Calculated properties

formula & system & method & remark & E$_{B}$ (bound if positive) relative to 2 separate interstitial F atoms at 5.1 Å in a-InGaZnO$_{4}$, for E$_{F}$ = E$_{VBM}$(a-InGaZnO$_{4}$) [eV] & BE (positive if bound) vs. 2 separate interstitial F 5.1 Å into a-InGaZnO$_{4}$, E$_{F}$ at the a-InGaZnO$_{4}$ gap centre [eV] \\
\hline
V_O–2F complex near the interface of a-SiO$_{2}$ on a-InGaZnO$_{4}$ & z = 3.3 Å into amorphous InGaZnO$_{4}$, with z = 0 at interface 1 & HSE06 hybrid DFT & one site in one model; includes a wider rearrangement of the stack; a lower structure may be missing; not checked against measurements & 1.94 & 1.94 \\